Simulation summary

crystal & system & method & remark & result \\
\hline
amorphous SiO2 with 4.1 OH per nm² & reaction [CH2O3S]H* + RuO4 → [CH2O3S]ORuO2(OH)* at a full inhibitor layer of methanesulfonic acid (bound by MeSO3H + OH* → CH3SO3* + H2O; 3.4 per nm²), 1.45 nm² cell, gas at 10 Pa & transition-state theory on HSE06-D3(BJ)//r²SCAN+rVV10 & not checked against measurements; an unconfirmed saddle; one patch of a glass that a learned potential made; the slab has a lower form; with estimated vibrations & Arrhenius activation energy of the reaction from the adsorbed state (250 °C) 1.35 eV; log10 of the rate constant of the reaction from the adsorbed state in s⁻¹ (250 °C) -1.5; log10 of the reverse rate constant in s⁻¹ (250 °C) -13.8; log10 of the reaction probability per collision (250 °C) -12.5 \\
gas-phase reaction TiF4 + H2 → TiHF3 + HF & - & CCSD(T)//PBE0-D3(BJ) & not checked against measurements; the saddle lies below the separated products & activation enthalpy at 298 K (one step, from separated reactants) 181.6 kJ/mol \\